We ran DFT-PBEsol on ordered ZrTaSi$_{0.25}$Ge$_{0.75}$ (space group Amm2, orthorhombic) and found that its atomic volume is 18.1 A^3/atom.